Simulation summary

BaCuAgSb₂ (I4̄m2); r2SCAN+rVV10; N(E_F) including spin-orbit coupling 0.29 per eV per atom
PrOs₂ (Fd3̄m); r²SCAN; N(E_F) including spin-orbit coupling 1.08 per eV per atom